DFT results

Task: estimate the TASK result for pyrochlore Y2Ge2O7 (space group Fd-3m, #227).
Answer: calculated excess of the least direct gap over the band gap in TASK 0.17 eV

Q: What does r2SCAN give for orthorhombic K2La(NO3)5·2H2O(110) surface (space group Fdd2, #43)?
A: The ionization potential is 7.30 eV.